Ti2SiGe [C2/m, monoclinic], biaxially strained by +1% in the (001) plane
functional: r2SCAN meta-GGA
remark: doubtful
⟨vF⟩: 3.810 10⁵ m/s

alpha-Zr [P63/mmc], +1.5% biaxial strain in the (10-10) plane
functional: DFT (PBE)
remark: doubtful
⟨vF⟩: 2.874 10⁵ m/s
strain energy Es: 4.143 meV/atom

EuPdCdCu [F-43m]
functional: DFT (PBE)
⟨vF⟩: 6.707 10⁵ m/s
maximum local spin moment: 6.947 μB

AuCu3-type ScIn3
functional: WC
remark: doubtful
⟨vF⟩: 5.742 10⁵ m/s